compound & case & functional & remark & result \\
\hline
(101)-oriented α-cristobalite SiO$_2$ with a single-silanol surface concentration of 4.9 × 10¹⁴ cm⁻² & I atom (bonded to Ta; one of 5 alike) of intact adsorbed TaI5, coverage 0.61 per nm² & HSE06 ΔSCF on r2SCAN+rVV10 geometries & not checked against measurements & core-level I 3d5/2 binding-energy shift (relative to I bonded to Ta in gaseous TaI5, a mean over 5 such atoms) -0.72 eV \\
bare Pt(111) slab & I atom (bonded to 3 Pt of the surface; one of 2 alike) of reacted SiH2I2 (split into SiH (on Pt), H (on Pt) and 2 × I (on Pt)), coverage 0.94 per nm² & r2SCAN ΔSCF on r2SCAN+rVV10 geometries & not checked against measurements; other products may be lower & core-level I 3d5/2 binding-energy shift (relative to I bonded to Si in gaseous SiH2I2, after adding the adsorbate-free surface's work function) -1.29 eV; initial-state part of the I 3d5/2 shift (relative to I bonded to Si in gaseous SiH2I2, after adding the adsorbate-free surface's work function) 2.06 eV; final-state (screening) part of the I 3d5/2 shift (relative to I bonded to Si in gaseous SiH2I2, after adding the adsorbate-free surface's work function) -3.35 eV \\
Si0.5Ge0.5(100)-(2×1), with one Cl on each dimer atom & I atom (in H2ISi; bonded to Si) of reacted SiH2I2 (split into ClH2ISi (with Cl from the slab, with no bond to the surface) and I (on Ge)), coverage 0.82 per nm² & r2SCAN ΔSCF on r2SCAN+rVV10 geometries & not checked against measurements; one random arrangement of the alloy; other products may be lower & core-level I 3d5/2 binding-energy shift (relative to I bonded to Si in gaseous SiH2I2) -0.93 eV; initial-state part of the I 3d5/2 shift (relative to I bonded to Si in gaseous SiH2I2) 0.08 eV; final-state (screening) part of the I 3d5/2 shift (relative to I bonded to Si in gaseous SiH2I2) -1.01 eV \\
clean monoclinic HfO$_2$($\bar{1}$11) surface & I atom (in I3Si; bonded to Si, and to Hf of the surface; one of 2 alike) of reacted SiI4 (split into I3Si (on Hf and O) and I (on Hf)), coverage 0.76 per nm² & r2SCAN ΔSCF on r2SCAN+rVV10 geometries & not checked against measurements; other products may be lower & core-level I 3d5/2 binding-energy shift (relative to I bonded to Si in gaseous SiI4) -0.55 eV; initial-state part of the I 3d5/2 shift (relative to I bonded to Si in gaseous SiI4) 0.44 eV; final-state (screening) part of the I 3d5/2 shift (relative to I bonded to Si in gaseous SiI4) -0.99 eV \\
GaN(10$\bar{1}$0) (clean surface) & I atom (bonded to Ga of the surface) of reacted SiH2I2 (split into H2ISi (on Ga and N) and I (on Ga)), coverage 1.01 per nm² & r2SCAN ΔSCF on r2SCAN+rVV10 geometries & not checked against measurements; other products may be lower & core-level I 3d5/2 binding-energy shift (relative to I bonded to Si in gaseous SiH2I2) -2.16 eV; initial-state part of the I 3d5/2 shift (relative to I bonded to Si in gaseous SiH2I2) -0.50 eV; final-state (screening) part of the I 3d5/2 shift (relative to I bonded to Si in gaseous SiH2I2) -1.66 eV \\
Ru(0001)-(2×2) with 0.25 ML of O in hcp sites & I atom (bonded to Si, and to Ru of the surface; one of 3 alike) of intact adsorbed SiI4, coverage 0.99 per nm² & RPBE ΔSCF on r2SCAN+rVV10 geometries & not checked against measurements; at best metastable, as a reacted form is lower & core-level I 3d5/2 binding-energy shift (relative to I bonded to Si in gaseous SiI4, after adding the adsorbate-free surface's work function) -1.67 eV \\